Calculated properties

lanthanum lead sulfide La2PbS4 (I-42d); DFT-PBEsol; CBM effective mass 0.47 m_e
zinc gallium oxide Zn4Ga2O7 (P6_3/mmc), +1.5% uniaxial strain along [11-20], other dimensions held; DFT-PBEsol; CBM effective mass 0.17 m_e
NaMgHCl2 (P2/m); DFT-PBEsol; CBM effective mass 0.44 m_e
Ba3B2As4 (P212121), -1% biaxial strain in the (010) plane; DFT-PBEsol; CBM effective mass 0.66 m_e
TiSi2O6 (C2); PBE+SOC (remark: doubtful); CBM effective mass 5.67 m_e
GeSiN2O (Cc); DFT-r2SCAN; CBM effective mass 0.43 m_e
zinc vanadium oxide ZnV2O6 (C2), +1.5% biaxial strain in the (001) plane; DFT-PBE (remark: doubtful: the k-points may have missed a band edge, or a crossing of bands); CBM effective mass 3.95 m_e
tungsten molybdenum oxide WMo3O12 (Pm); r2SCAN+rVV10; CBM effective mass 0.95 m_e
scandium indium gallium nitride Sc5In2GaN8 (Cm), -0.75% uniaxial strain along [100]; LAK; CBM effective mass 0.48 m_e
Li5NbO5 (C2/m); vdW-DF-cx (remark: doubtful); CBM effective mass 1.03 m_e
Se (P3_121); r2SCAN+D3(BJ) (remark: doubtful: it relaxed to a cell whose proportions differ from the given one's by over 8%); CBM effective mass 0.21 m_e
BiSb5Te9, sheet, +1% uniaxial strain in its plane, at right angles to a shortest lattice vector; DFT-PBE; CBM effective mass 0.09 m_e
In3AlPAs3 (R3m); DFT (LDA) (remark: doubtful: the gap is so narrow that the bands may be inverted); CBM effective mass 0.03 m_e
InGaAl2O6 (Cm), -3% biaxial strain in the (010) plane; DFT-PBEsol; CBM effective mass 0.30 m_e
sodium lanthanum zirconium oxide Na2La2Zr3O10 (I4/mmm), at 2 GPa; r2SCAN+rVV10; CBM effective mass 0.62 m_e
Zn2SeTe (P3m1); mBJ; CBM effective mass 0.20 m_e
cesium mercury iodide Cs2HgI4 (P2_1); DFT (LDA) (remark: doubtful); CBM effective mass 0.36 m_e
cesium sodium selenide Cs5NaSe3 (P-62m); DFT-r2SCAN; CBM effective mass 0.35 m_e
indium gallium aluminum oxide In2GaAlO6 (Cm); DFT-r2SCAN; CBM effective mass 0.26 m_e
NaCl-type TlI; PBE+SOC; CBM effective mass 0.29 m_e
indium gallium aluminum sulfide InGa2AlS6 (R3); DFT-PBE; CBM effective mass 0.09 m_e
h-BN (P6_3/mmc); DFT (LDA); CBM effective mass 0.44 m_e
Na2CO3 (C2/m), +2% biaxial strain in the (010) plane, other dimensions held; DFT-PBEsol; CBM effective mass 0.61 m_e
TaVO5 (Pm); r2SCAN+rVV10 (remark: doubtful); CBM effective mass 1.40 m_e